Calculations on Sn9Au6Li in P3m1 with DFT (r2SCAN) yield an enthalpy of formation of -0.1 eV per atom. With r2SCAN+rVV10, we obtain for CoGeMoSe6 in P1 a ρ of 5.63 g/cm^3, a formation energy ΔEcp relative to the most competing phases of 47 meV atom⁻¹, a cohesive energy of the solid of 3.90 eV per atom and a density of states at the Fermi level of 0.20 per eV per atom. Calculations on SnMo2O6 in Pmn21 with r2SCAN+U+rVV10 yield a calculated VBM–CBM gap of 0.0 eV. With DFT (r2SCAN), we obtain for Pd13Ni3Te2 in C2/m (remark: the magnetic order is undecided) a highest magnetic moment on any atom of 1.17 Bohr magnetons, a saturation magnetic polarisation Js of 0.19 T, a Fermi-level spin polarization magnitude of 15 % and a min(E_non-FM) − EFM of 1 meV per magnetic atom. With r2SCAN+U+rVV10, we obtain for FeBr3 in R-3c an enthalpy of formation of -0.6 eV per atom. Experiment gives FeBr3 (R-3) a formation enthalpy of -268.2 kJ/mol (298 K). With DFT (r2SCAN), we obtain for RuGe in Pm-3m an enthalpy of formation of -0.2 eV per atom. With DFT (r2SCAN), we obtain for MoCrSc2N5 in C2/m a ρ of 4.95 g/cm^3, a formation energy ΔEcp relative to the most competing phases of 116 meV atom⁻¹, a cohesive energy of the solid of 5.78 eV per atom and a density of states at the Fermi level of 0.05 per eV per atom. With a study of an altermagnet's splitting in HSE06 (with r2SCAN's k-mesh correction), we obtain for RuCrLaSrO6 in P2_1 (remark: from a coarse k-mesh) a HSE06-calculated average altermagnetic (AM) splitting of opposite-spin bands of 0.021 eV.